DFT results

With hybrid DFT (HSE06), we obtain for monoclinic Tl2SnSeTe (P2_1/m) (on the lattice of K2SnSeTe) a calculated bandgap of 0.87 eV.
Calculations on orthorhombic Sr2MnF6 (Cmce) (on the lattice of Sr2CuF6) with DFT (PBEsol) yield a largest on-site spin moment of 4.441 Bohr magnetons.
With DFT (PBEsol), we obtain for monoclinic MoAu5 (P2/m) (+0.8% biaxial strain in the (001) plane) an a-axis length of 4.303 Å, a lattice parameter b of 4.070 Å, a c lattice constant of 6.179 Å, a D_calc of 17.68 g/cm^3, an average nearest-neighbor distance ⟨dNN⟩ of 2.784 Å and a shortest bond length from Mo to its first coordination sphere of 2.783 Å.
Calculations on rock-salt AlN (+1.5% uniaxial strain along [001], other dimensions held) with r2SCANh yield a calculated bandgap of 6.00 eV. Experiment gives unstrained AlN (adamantine, P63mc) a band gap of 6.2 eV (300 K).
Calculations on fcc Ar (Fm-3m) (at 2 GPa) with DFT-LDA yield an electron band mass of 0.46 mₑ. In experiments on Ar (solid, Fm-3m) at ambient pressure, the electron mass is 0.45 m_e (from Wannier series of CH3I impurity, impurity exciton spectra).
With DFT (r2SCAN), we obtain for orthorhombic TaAs2BiO10 (Fmm2) (at 8 GPa) an a-axis length of 7.142 Å, a lattice parameter b of 7.172 Å, a c lattice constant of 12.29 Å, a D_calc of 7.380 g/cm^3 and an average nearest-neighbor distance ⟨dNN⟩ of 1.817 Å.
Calculations on ZrSnS4 (P-4m2) (-3% uniaxial strain along [001], other dimensions held) with hybrid DFT (HSE06) yield a calculated bandgap of 1.83 eV.
Calculations on orthorhombic CFN (Imm2) with rVV10 yield a calculated Eg (direct) of 5.746 eV.
With DFT (r2SCAN), we obtain for tetragonal Nb3Au2 (I4/mmm) (+1% biaxial strain in the (001) plane, other dimensions held) a density of electronic states g(E) within roughly 0.2 eV on either side of the Fermi level of 0.654 states/eV per atom, a strain energy of 4.119 meV per atom and a mean in-plane normal stress in the tension-positive convention of 3.983 GPa.
With SCAN0, we obtain for trigonal YLuN2 (P-3m1) (+1.2% biaxial strain in the (0001) plane) a calculated Eg (direct) of 2.576 eV.
Calculations on monoclinic AgGaSO (Pc) (P1 order with 50% unlike pairs) with SevenNet-0 (machine-learned potential) yield a formation energy per atom of -0.83 eV atom⁻¹.
With hybrid DFT (HSE06), we obtain for monoclinic CdSr2O3 (C2/c) a formation energy per atom of -2.18 eV atom⁻¹.